Computed values

clean Si(001)-2×1, strained by +3.0% in its plane, reaction BH3(g) → BH2* + H* (dissociative adsorption) at the two atoms of one dimer (bare Si and bare Si), 2.51 nm² cell by rev-vdW-DF2//r²SCAN+rVV10 (remark: not checked against measurements) -> energy of adsorption before reaction, with negative values for bound states -2.03 eV, overall reaction energy, from the separated reactants to the product -1.99 eV
α-cristobalite SiO2(101) with 4.9 single silanols per nm², reaction O-TaCl4* + BEt3 → O-TaEtCl3* + BEt2Cl (ligand swap with a co-reactant; following O-H* + TaCl5 → O-TaCl4* + HCl; the grafted Ta is bonded to one O and one OH of the surface), 1.63 nm² cell by r²SCAN+rVV10 (remark: not checked against measurements) -> energy of adsorption before reaction, with negative values for bound states -0.60 eV, reaction energy from separated reactants to separated products 0.58 eV, E_rxn at the most stable site found (separated products vs. separated reactants) 0.37 eV, E(adsorbed products) − E(separated reactants), before desorption 0.08 eV, E_des of the gaseous product 0.50 eV